{"compound": "Ga2O3 in the amorphous state", "system": "O atom (neighbours Ga at 1.83 Å (which has 4 O), Ga at 1.89 Å (6 O), Ga at 2.07 Å (5 O)), defect-free, quenched sample 7, 1 eV broadening, energy scale calibrated to ZnO's measured peak", "method": "LAK with a full core hole on r2SCAN geometries", "remark": "such values missed their lab check; a learned potential made the glass", "X-ray absorption onset E_onset at the O K edge (0.25 Mb criterion) [eV]": 532.20, "E_centroid (O K-edge XAS, 528–548 eV) [eV]": 538.93, "O K-edge XAS peak position (1st of 3 peaks) [eV]": 534.1, "E_peak (O K-edge XAS, 2nd of 3 peaks) [eV]": 539.5, "hν at O K-edge XAS peak 3 of 3 [eV]": 546.4}
{"compound": "the gas-phase ion-pair formation e⁻ + Cr(CO)4(OH2) → Cr(CO)3(OH2)⁻ + CO⁺ + e⁻", "method": "B2GP-PLYP-D3(BJ)//ωB97X-D3(BJ)", "remark": "not checked against measurements; a ground state's spin is unsure; spin-contaminated", "thermodynamic threshold energy at 0 K [eV]": 15.46}
{"compound": "amorphous Ga-Zn oxide (Ga:Zn = 1:1)", "system": "interstitial H (charge -1; with two electrons trapped on metals)", "method": "DFT-r2SCAN", "remark": "not checked against measurements; a learned potential made the glass; with the core hole its sign may differ; some sites may ionize in a larger cell; most sites include a lasting rearrangement of the glass", "O 1s initial-state core-level shift, 1σ across 33 sites, per-site mean over non-hydroxyl O within 4 Å of the defect, relative to the same atoms without the defect [eV]": 0.10}
{"compound": "the reaction Ru(cymene)* + O* → Ru(cyclo[C(C(CH3)2)CHCHC(CH3)CHCH])* + OH* on Ru(0001)", "system": "cymene: p-cymene", "method": "harmonic transition-state theory on RPBE//rev-vdW-DF2", "remark": "an adsorbate's ring lies on the surface, and has nearly left its metal; the barrier may be too low, as DFT didn't follow the whole path", "base-10 logarithm of the per-site reverse rate constant in s⁻¹ at 300 °C and unit coverages": 12.9}
{"compound": "wurtzite Al0.67Sc0.33N(0001) thin-film capacitor with its top and bottom Mo(110) electrodes shorted together", "system": "8 cation planes thick, ordered alloy with zigzag chains of the rarer cation, bcc Mo strained to fit the film, abrupt single-domain model, with 1/3 N removed for each outermost cation at its top interface, polarized away from the top interface", "method": "r2SCAN+rVV10", "remark": "not checked against measurements", "out-of-plane polarization ratio P_mid-film/P_bulk [%]": 103}
{"compound": "hexagonal gallium nitride", "system": "Au_Ga defect, charge +1, spin 3/2, about C3v symmetry, nucleus: Ga with 4 N at 1.93 to 1.96 Å, 3.25 Å from the atom with the most spin, mean of 3 alike", "method": "DD-PBE0 on HSE06 geometries", "remark": "the isotropic part lacks core polarization", "⁶⁹Ga isotropic hyperfine coupling [MHz]": -15.7, "Ga-69 dipolar hyperfine constant A_dip (A∥ = A_iso + 2A_dip) [MHz]": 0.92}
{"compound": "short-circuited IrO2(100)/Pca2_1-ZrO2(001)/IrO2(100) heterostructure with each electrode terminated by its O plane", "system": "8 cation planes thick, rutile IrO2 strained to fit the film, single domain, polarization counted from cubic fluorite, polarized from bottom to top, with one O moved from the film's outermost layer into the electrode at the top interface, one per 80 Å², neutral cell", "method": "r2SCAN+rVV10", "remark": "not checked against measurements; an electrode reconstructed; the film didn't stay uniform, so its phase and any polarization are only the starting ones", "ΔNe (Bader, defect to bottom electrode's own atoms)": 0.11, "number of electrons donated by the defect to the top electrode's own atoms (Bader analysis)": 0.34, "q_Bader of the moved O [e]": -0.40, "penetration depth of the moved O into the electrode, measured from its first metal plane [Å]": 1.29}
{"compound": "gaseous SnCl4(OH2)", "system": "name: aquatetrachlorotin", "method": "G0W0@ωB97X-D3(BJ)//ωB97X-D3(BJ)", "remark": "not checked against measurements", "EB of occupied level 2 (numbered from the HOMO, degenerate levels grouped) [eV]": 12.1, "EB of occupied level 3 (numbered from the HOMO, degenerate levels grouped) [eV]": 12.3, "EB of occupied level 4 (numbered from the HOMO, degenerate levels grouped) [eV]": 12.5, "EB of occupied level 5 (numbered from the HOMO, degenerate levels grouped) [eV]": 13.0, "EB of occupied level 6 (numbered from the HOMO, degenerate levels grouped) [eV]": 14.1, "EB of occupied level 7 (numbered from the HOMO, degenerate levels grouped) [eV]": 14.2}
{"compound": "anatase (titanium dioxide)", "system": "Cr_Ti defect, charge +2, spin 1, about Cs symmetry, nucleus: Ti with 6 O at 1.86 to 2.02 Å, 3.0 Å from the atom with the most spin, mean of 2 alike", "method": "PBEsol on HSE06 geometries", "remark": "a lower, rearranged state exists; the ground state is unsure; not a gapped ground state in this method", "integrated spin magnetization in the atom's Voronoi volume [electrons]": 0.011}
{"compound": "gaseous WI5", "system": "name: tungsten pentaiodide", "method": "r2SCAN-D4//ωB97X-D3(BJ)", "remark": "not checked against measurements; this method's vertical and adiabatic electronic energies are in an impossible order, so at least one is poor; probably a little low, as the bonds to iodine come out too short", "vertical photodetachment energy of the anion [eV]": 3.21}
{"compound": "F-exchanged Si(100)-(2×1):Br (one Br per dimer atom) with 3.4 Br per nm² converted to F", "system": "removal of one surface atom as SiF(g), 1.18 nm² cell", "method": "HSE06//r2SCAN+rVV10", "remark": "not checked against measurements; an upper bound", "energy required for removal at the least strongly held site found, any ligands being taken from the surface [eV]": 5.99}
{"compound": "rutile-structured SnO2 (110) surface without adsorbates", "system": "etch step *OH + *OH → *O + H2O(g) (H2O forming from OH and a neighbouring OH; once the site has reacted with 2 HF), 1.29 nm² cell", "method": "HSE06-D3(BJ)//r2SCAN+rVV10", "remark": "not checked against measurements; other bonds change too; sensitive to the slab's thickness; the initial surface may have a lower form", "reaction energy (to the separated products, at the best site found) [eV]": 2.20}